When orthorhombic Li2ZnCl2Br2 (space group Cmmm, no. 65) is calculated with HSE, the calculated smallest direct gap is 4.611 eV, the polycrystalline shear modulus in the Voigt-Reuss-Hill approximation is 12.20 GPa, the modulus of elasticity (Hill average) is 31.52 GPa, the VRH Poisson's ratio is 0.292, the polycrystalline longitudinal elastic wave velocity vl is 3.462 km/s and the aggregate shear-wave velocity VS is 1.876 km/s. We ran MACE-MPA-0 (machine-learned potential) on orthorhombic Ba2PtO4 (barium platinum oxide) (space group Cmmm, no. 65) and found that its B0 is 76 GPa. When orthorhombic intermetallic Ti2Al3 (space group Fdd2, no. 43) is calculated with r²SCAN, the electron-phonon resistivity at 300 K is 29.5 uOhm cm. We ran r²SCAN on tetragonal intermetallic TaAuPtNi (space group I-4m2, no. 119) (in the TaIrPtNi lattice) and found that its net magnetic moment μ is 0.00 μB/atom. We ran r²SCAN on monoclinic YBi3O2S4 (space group Cm, no. 8) (remark: doubtful) and found that its electron band mass is 0.26 m₀. We ran r²SCAN on rhombohedral CdIn4P4S (space group R3m, no. 160) and found that its ρ is 4.697 g cm⁻³, its avg. NN distance rNN is 2.534 Å, its a-axis length is 4.172 Å, its lattice constant c is 51.19 Å and its average P-site bond length (4 nearest neighbors) is 2.552 Å. We ran HSE on tetragonal Sc2Ga2AlAs5 (scandium gallium aluminum arsenide) (space group I-4m2, no. 119) and found that its calculated smallest direct gap is 1.490 eV and its mh* (harmonic average over directions) is 0.548 m₀. When rhombohedral intermetallic Ti3Mo3IrCu (space group R3, no. 146) is calculated with r²SCAN, the a-axis length is 6.970 Å, the lattice constant c is 8.603 Å, the ρ is 9.460 g cm⁻³ and the avg. NN distance rNN is 2.522 Å.